Computed values

the oxygen atom adsorbed on the Si termination of PtSi(011) (axes b < a < c, 1.3 O atoms/nm², most stable site) was studied in rev-vdW-DF2 (remark: this method missed its lab check on pure metals; metastable, as a structure with a displaced host atom lies lower), where its energy change on adsorbing one oxygen atom from gaseous H2O, leaving H2 in the gas phase (negative if energy is released) equals -0.33 eV.